DFT results

Crystal & Functional & Remark & Result \\
\hline
2L-GaNH$_{3}$F$_{3}$ & r2SCAN+rVV10 & - & van der Waals gap (nucleus to nucleus) 1.543 Å \\
α-Ga$_{2}$O$_{3}$(0001)–Mo$_{2}$B interface & r2SCAN with HSE06 band edges & this method failed its lab check & Schottky barrier height for electrons 0.81 eV; Schottky barrier height for holes 3.81 eV \\
Ir(111)/Pt-terminated PtCoO$_{2}$(0001) (delafossite structure) interface & r2SCAN+rVV10 & - & work of separation (WoS) 5.60 J m-2; work of adhesion W$_{ad}$ (at most 2γ_metal) 5.60 J m-2; separation between the metal and substrate slabs 2.32 Å \\
film of P-6m2 NbN(10-11) on R-3m Bi$_{4}$Se$_{3}$(0001) & r2SCAN+rVV10 & - & work of interfacial separation 2.60 J m-2; shortest interfacial contact distance 2.58 Å; work function of NbN minus that of Bi$_{4}$Se$_{3}$ -0.83 eV \\